Formula & Symmetry & Case & Theory & Remark & Result \\
\hline
V₃B₂ & P4/mbm & lanthanum dopant on a vanadium site (La_{V}) (12-fold site), sublattice concentration 1/18 & r2SCAN meta-GGA & doubtful: it includes the strain energy of another functional's geometry & substitutional energy 6.59 eV \\
Y₃MnAl₃SiGe & P-6 & - & DFT (PBEsol) & - & incompressibility 96 GPa \\